Simulation summary

crystal & observed & functional & electronic dielectric constant \\
\hline
rock-salt silver(I) bromide & electronic permittivity 4.68 (used in low-temperature polaron analysis) & GGA-PBE & 5.92 \\